Calculated properties

## diffusion of the pair of substitutional Ni and a vacancy on Ti sites along the (131) twin boundary in C54 TiSi2, axis convention a < b < c (shortest to longest)
r2SCAN meta-GGA results
remark: not checked against measurements
E_seg relative to the same defect in bulk TiSi2 (negative = bound): -1.53 eV

## diffusion of the pair of substitutional S and a vacancy on Si sites along the coincidence interface of C54 TiSi2(001) with N-terminated wurtzite AlN(000-1), interface built from 4 and 9 surface cells respectively, rotated 0.1° relative to each other, AlN strain components 2.5% and 1.9%, shortest cell edge a and longest c
DFT (PBEsol) results
remark: the same calculation in r2SCAN missed its lab check; an idealized interface
E_seg relative to the same defect in bulk TiSi2 (negative = bound): -2.07 eV